{"formula": "reduced-density amorphous InGaZnO4 (ρ = 5.24 g cm⁻³)", "case": "O atom (bonded to 2 In, 1 Ga and 1 Zn at 1.98 to 2.13 Å), defect-free quenched configuration #2", "xc": "LAK on r²SCAN geometries", "remark": "such values missed their lab check; a learned potential made the glass", "¹⁷O NMR quadrupolar coupling parameter C_Q [MHz]": -2.23}